DFT results

Calculations on the complexation equilibrium [Pt(H$_2$O)$_4$]²⁺ + C$_2$H$_2$N$_3$⁻ ⇌ [Pt(C$_2$H$_3$N$_3$)(OH)(H$_2$O)$_2$]⁺ + H$_2$O in water (ligand, in any protonation state: 1,2,4-triazole) with PBE0-D3(BJ)/SMD//B3LYP-D4 with 12 explicit outer waters (remark: the same calculation in ωB97M-V/SMD missed its lab check; the method's mean absolute error on like measurements is 2.2 log units) yield a log10 of the stability constant at 25 °C of 18.8. With PBE0-D3(BJ)/SMD//B3LYP-D4 with 12 explicit outer waters, we obtain for [Ni(H$_3$SiO$_4$)(H$_2$O)$_5$]⁺(aq) + H$_3$SiO$_4$⁻(aq) ⇌ [Ni(H$_3$SiO$_4$)$_2$(H$_2$O)$_4$](aq) + H$_2$O (ligand, in any protonation state: silicate) (remark: the same calculation in ωB97M-V/SMD missed its lab check; the method's mean absolute error on like measurements is 2.2 log units) a log10 of the stability constant at 25 °C of 0.9. With r²SCAN-D4/SMD//B3LYP-D4 with no outer waters, we obtain for the aqueous-phase ligand exchange [Cu(C$_2$O$_4$)(H$_2$O)$_4$] + C$_2$O$_4$²⁻ → [Cu(C$_2$O$_4$)$_2$(H$_2$O)]²⁻ + 3 H$_2$O (ligand, in any protonation state: oxalate) (remark: the same calculation in ωB97M-V/SMD missed its lab check; the method's mean absolute error on like measurements is 8.8 log units) a log10 of the stability constant at 25 °C of 15.0. Calculations on [Ir(NH$_3$)$_5$(H$_2$O)]³⁺ + NH$_3$ ⇌ [Ir(NH$_3$)$_6$]³⁺ + H$_2$O in water with r²SCAN-D4/SMD//B3LYP-D4 with no outer waters (remark: the same calculation in ωB97M-V/SMD missed its lab check; the method's mean absolute error on like measurements is 8.8 log units) yield a log10 of the stability constant at 25 °C of 11.4. With ωB97M-V/SMD//B3LYP-D4 with 12 explicit outer waters plus a DLPNO-CCSD(T) correction found without them, we obtain for the substitution equilibrium [Bi(H$_2$O)$_8$]³⁺ + F⁻ ⇄ [BiF(H$_2$O)$_7$]²⁺ + H$_2$O in aqueous medium (remark: the same calculation in ωB97M-V/SMD missed its lab check; the method's mean absolute error on like measurements is 2.3 log units) a log10 of the stability constant at 25 °C of 6.8. Calculations on [Ni(NO$_3$)(H$_2$O)$_5$]⁺(aq) + NO$_3$⁻(aq) ⇌ [Ni(NO$_3$)$_2$(H$_2$O)$_4$](aq) + H$_2$O (ligand, in any protonation state: nitrate) with PBE0-D3(BJ)/SMD//B3LYP-D4 with no outer waters (remark: the same calculation in ωB97M-V/SMD missed its lab check; the method's mean absolute error on like measurements is 8.8 log units) yield a log10 of the stability constant at 25 °C of 0.0. With PBE0-D3(BJ)/SMD//B3LYP-D4 with no outer waters, we obtain for the aqueous complexation reaction [Y(H$_2$O)$_8$]³⁺ + C$_5$H$_7$O$_2$⁻ = [Y(C$_5$H$_7$O$_2$)(H$_2$O)$_6$]²⁺ + 2 H$_2$O (ligand, in any protonation state: acetylacetonate) (remark: the same calculation in ωB97M-V/SMD missed its lab check; the method's mean absolute error on like measurements is 8.8 log units) a log10 of the stability constant at 25 °C of 15.2. With LC-ωPBE-D3(BJ)/SMD//B3LYP-D4 with no outer waters, we obtain for the aqueous equilibrium [Cd(H2O)7]²⁺ + C2H6O7P2²⁻ ⇌ [Cd(C2H6O7P2)(H2O)4] + 3 H2O (ligand, in any protonation state: 1-hydroxyethane-1,1-diphosphonate) (remark: the same calculation in ωB97M-V/SMD missed its lab check; the method's mean absolute error on like measurements is 8.8 log units) a log10 of the stability constant at 25 °C of 16.3. With DLPNO-CCSD(T)/CBS//B3LYP-D4 plus ωB97M-V/SMD solvation with no outer waters, we obtain for the substitution of NH$_3$ for H$_2$O in aqueous [Hg(H$_2$O)$_6$]²⁺ to form [Hg(NH$_3$)(H$_2$O)$_5$]²⁺ (remark: the same calculation in ωB97M-V/SMD missed its lab check; the method's mean absolute error on like measurements is 9.5 log units) a log10 of the stability constant at 25 °C of 11.5. With r²SCAN-D4/SMD//B3LYP-D4 with 12 explicit outer waters, we obtain for the aqueous equilibrium [Ga(H2O)6]³⁺ + H2P2O7²⁻ ⇌ [Ga(H2P2O7)(H2O)4]⁺ + 2 H2O (ligand, in any protonation state: pyrophosphate) (remark: the same calculation in ωB97M-V/SMD missed its lab check; the method's mean absolute error on like measurements is 1.9 log units) a log10 of the stability constant at 25 °C of 5.0. Calculations on the formation of [Ce(C$_2$H$_3$O$_2$)(H$_2$O)$_7$]²⁺ from [Ce(H$_2$O)$_8$]³⁺ and C$_2$H$_3$O$_2$⁻ in aqueous solution with release of H$_2$O (ligand, in any protonation state: acetate) with PBE0-D3(BJ)/SMD//B3LYP-D4 with 12 explicit outer waters (remark: the same calculation in ωB97M-V/SMD missed its lab check; the method's mean absolute error on like measurements is 2.2 log units) yield a log10 of the stability constant at 25 °C of 1.6. With ωB97M-V/C-PCM//B3LYP-D4 with no outer waters, we obtain for Br⁻ binding to [Cu(H$_2$O)$_4$]⁺ in water (giving [CuBr(H$_2$O)$_3$] + H$_2$O) (remark: the same calculation in ωB97M-V/SMD missed its lab check) a log10 of the stability constant at 25 °C of 7.5. Calculations on the formation of [Cr(CH$_3$N$_5$)(OH)(H$_2$O)$_4$]²⁺ from [Cr(H$_2$O)$_6$]³⁺ and CH$_2$N$_5$⁻ in aqueous solution with release of H$_2$O (ligand, in any protonation state: 5-aminotetrazolate) with ωB97M-V/C-PCM//B3LYP-D4 with no outer waters (remark: the same calculation in ωB97M-V/SMD missed its lab check) yield a log10 of the stability constant at 25 °C of 25.3. With ωB97M-V/SMD//B3LYP-D4 with no outer waters, we obtain for the aqueous equilibrium [AuCl(H2O)3]²⁺ + Cl⁻ ⇌ [AuCl2(H2O)2]⁺ + H2O (remark: this method missed its lab check; the method's mean absolute error on like measurements is 8.1 log units) a log10 of the stability constant at 25 °C of 25.4 and a standard Gibbs free energy of reaction at 25 °C of -144.7 kJ/mol. Calculations on [Fe(H$_2$O)$_6$]³⁺ + C$_2$H$_3$N ⇌ [Fe(C$_2$H$_3$N)(H$_2$O)$_5$]³⁺ + H$_2$O in water (ligand, in any protonation state: acetonitrile) with r²SCAN-D4/SMD//B3LYP-D4 with 12 explicit outer waters (remark: the same calculation in ωB97M-V/SMD missed its lab check; the method's mean absolute error on like measurements is 1.9 log units; a structure keeps a stray imaginary mode) yield a log10 of the stability constant at 25 °C of -2.1. Calculations on the aqueous equilibrium [Ga(H2O)6]³⁺ + C4H4NO2⁻ ⇌ [Ga(C4H5NO2)(OH)(H2O)4]²⁺ + H2O (ligand, in any protonation state: succinimidate) with ωB97M-V/SMD//B3LYP-D4 with 12 explicit outer waters plus a DLPNO-CCSD(T) correction found without them (remark: the same calculation in ωB97M-V/SMD missed its lab check; the method's mean absolute error on like measurements is 2.3 log units; a structure keeps a stray imaginary mode) yield a log10 of the stability constant at 25 °C of 5.6. Calculations on the formation of [Fe(C$_2$H$_3$N$_3$)(OH)(H$_2$O)$_4$]²⁺ from [Fe(H$_2$O)$_6$]³⁺ and C$_2$H$_2$N$_3$⁻ in aqueous solution with release of H$_2$O (ligand, in any protonation state: 1,2,4-triazole) with r²SCAN-D4/SMD//B3LYP-D4 with 12 explicit outer waters (remark: the same calculation in ωB97M-V/SMD missed its lab check; the method's mean absolute error on like measurements is 1.9 log units) yield a log10 of the stability constant at 25 °C of 8.2. Calculations on the aqueous equilibrium [Cu(H2O)6]²⁺ + C2O4²⁻ ⇌ [Cu(C2O4)(H2O)4] + 2 H2O (ligand, in any protonation state: oxalate) with ωB97M-V/SMD//B3LYP-D4 with no outer waters (remark: this method missed its lab check; the method's mean absolute error on like measurements is 8.1 log units) yield a log10 of the stability constant at 25 °C of 18.5 and a standard Gibbs free energy of reaction at 25 °C of -105.8 kJ/mol. Calculations on the binding of C$_6$H$_5$O$_7$³⁻ to [Ba(H$_2$O)$_9$]²⁺ in water to give [Ba(C$_6$H$_5$O$_7$)(H$_2$O)$_5$]⁻ and 4 H$_2$O (ligand, in any protonation state: citrate) with r²SCAN-D4/SMD//B3LYP-D4 with no outer waters (remark: the same calculation in ωB97M-V/SMD missed its lab check; the method's mean absolute error on like measurements is 8.8 log units) yield a log10 of the stability constant at 25 °C of 11.2. With ωB97M-V/SMD//B3LYP-D4 with 12 explicit outer waters, we obtain for Cl⁻ binding to [Au(H$_2$O)$_2$]⁺ in water (giving [AuCl(H$_2$O)] + H$_2$O) (remark: this method missed its lab check; the method's mean absolute error on like measurements is 1.8 log units) a log10 of the stability constant at 25 °C of 7.4 and a standard Gibbs free energy of reaction at 25 °C of -42.4 kJ/mol. With LC-ωPBE-D3(BJ)/SMD//B3LYP-D4 with no outer waters, we obtain for the formation of [NiCl$_4$(H$_2$O)$_2$]²⁻ from [NiCl$_3$(H$_2$O)$_3$]⁻ and Cl⁻ with loss of H$_2$O in aqueous solution (remark: the same calculation in ωB97M-V/SMD missed its lab check; the method's mean absolute error on like measurements is 8.8 log units; a species may have a lower form) a log10 of the stability constant at 25 °C of -0.8. Calculations on the conversion of aqueous [Pb(H$_2$O)$_6$]²⁺ to [Pb(C$_5$H$_7$O$_2$)(H$_2$O)$_3$]⁺ with uptake of one C$_5$H$_7$O$_2$⁻ and loss of 3 H$_2$O (ligand, in any protonation state: acetylacetonate) with LC-ωPBE-D3(BJ)/SMD//B3LYP-D4 with no outer waters (remark: the same calculation in ωB97M-V/SMD missed its lab check; the method's mean absolute error on like measurements is 8.8 log units) yield a log10 of the stability constant at 25 °C of 15.0. With DLPNO-CCSD(T)/CBS//B3LYP-D4 plus ωB97M-V/SMD solvation with no outer waters, we obtain for the aqueous equilibrium [Au(H2O)2]⁺ + C3H2O4²⁻ ⇌ [Au(C3H3O4)(OH)]⁻ + H2O (ligand, in any protonation state: malonate) (remark: the same calculation in ωB97M-V/SMD missed its lab check; the method's mean absolute error on like measurements is 9.5 log units) a log10 of the stability constant at 25 °C of 15.7. Calculations on the conversion of aqueous [Mg(H$_2$O)$_6$]²⁺ to [Mg(C$_5$H$_7$O$_2$)(H$_2$O)$_4$]⁺ with uptake of one C$_5$H$_7$O$_2$⁻ and loss of 2 H$_2$O (ligand, in any protonation state: acetylacetonate) with ωB97M-V/C-PCM//B3LYP-D4 with no outer waters (remark: the same calculation in ωB97M-V/SMD missed its lab check) yield a log10 of the stability constant at 25 °C of 17.0. With ωB97M-V/SMD//B3LYP-D4 with no outer waters, we obtain for the formation of [Au(NO$_3$)(H$_2$O)$_3$]²⁺ from [Au(H$_2$O)$_4$]³⁺ and NO$_3$⁻ in aqueous solution with release of H$_2$O (ligand, in any protonation state: nitrate) (remark: this method missed its lab check; the method's mean absolute error on like measurements is 8.1 log units) a log10 of the stability constant at 25 °C of 10.5 and a standard Gibbs free energy of reaction at 25 °C of -60.0 kJ/mol. With r²SCAN-D4/SMD//B3LYP-D4 with no outer waters, we obtain for aqueous complex formation ([Hg(H$_2$O)$_6$]^2+ + C$_2$H$_7$NO = [Hg(C$_2$H$_7$NO)(H$_2$O)$_3$]^2+ + 3 H$_2$O) (ligand, in any protonation state: ethanolamine) (remark: the same calculation in ωB97M-V/SMD missed its lab check; the method's mean absolute error on like measurements is 8.8 log units) a log10 of the stability constant at 25 °C of 10.5. Calculations on the reaction [Cu(NH$_3$)(H$_2$O)$_4$]²⁺ + NH$_3$ ⇌ [Cu(NH$_3$)$_2$(H$_2$O)$_4$]²⁺ in aqueous solution with PBE0-D3(BJ)/SMD//B3LYP-D4 with no outer waters (remark: the same calculation in ωB97M-V/SMD missed its lab check; the method's mean absolute error on like measurements is 8.8 log units) yield a log10 of the stability constant at 25 °C of 8.1. With r²SCAN-D4/SMD//B3LYP-D4 with no outer waters, we obtain for the complexation equilibrium [Fe(H$_2$O)$_6$]²⁺ + C$_2$H$_3$O$_2$⁻ ⇌ [Fe(C$_2$H$_3$O$_2$)(H$_2$O)$_5$]⁺ + H$_2$O in water (ligand, in any protonation state: acetate) (remark: the same calculation in ωB97M-V/SMD missed its lab check; the method's mean absolute error on like measurements is 8.8 log units) a log10 of the stability constant at 25 °C of 8.2. Calculations on the formation of [Ga(C$_2$H$_3$N$_3$)(OH)(H$_2$O)$_4$]²⁺ from [Ga(H$_2$O)$_6$]³⁺ and C$_2$H$_2$N$_3$⁻ in aqueous solution with release of H$_2$O (ligand, in any protonation state: 1,2,4-triazole) with PBE0-D3(BJ)/SMD//B3LYP-D4 with no outer waters (remark: the same calculation in ωB97M-V/SMD missed its lab check; the method's mean absolute error on like measurements is 8.8 log units) yield a log10 of the stability constant at 25 °C of 20.6. With ωB97M-V/SMD//B3LYP-D4 with no outer waters, we obtain for the conversion of aqueous [Ni(H$_2$O)$_6$]²⁺ to [Ni(C$_6$H$_{12}$NO$_4$)(H$_2$O)$_2$]⁺ with uptake of one C$_6$H$_{12}$NO$_4$⁻ and loss of 4 H$_2$O (ligand, in any protonation state: bicinate) (remark: this method missed its lab check; the method's mean absolute error on like measurements is 8.1 log units) a log10 of the stability constant at 25 °C of 18.8 and a standard Gibbs free energy of reaction at 25 °C of -107.5 kJ/mol. With ωB97M-V/C-PCM//B3LYP-D4 with no outer waters, we obtain for [Fe(NH$_3$)$_4$(H$_2$O)$_2$]³⁺ + NH$_3$ ⇌ [Fe(NH$_3$)$_5$(H$_2$O)]³⁺ + H$_2$O in water (remark: the same calculation in ωB97M-V/SMD missed its lab check) a log10 of the stability constant at 25 °C of 3.8. Calculations on the binding of C$_6$H$_5$O$_7$³⁻ to [Ni(H$_2$O)$_6$]²⁺ in water to give [Ni(C$_6$H$_5$O$_7$)(H$_2$O)$_3$]⁻ and 3 H$_2$O (ligand, in any protonation state: citrate) with LC-ωPBE-D3(BJ)/SMD//B3LYP-D4 with no outer waters (remark: the same calculation in ωB97M-V/SMD missed its lab check; the method's mean absolute error on like measurements is 8.8 log units) yield a log10 of the stability constant at 25 °C of 23.7.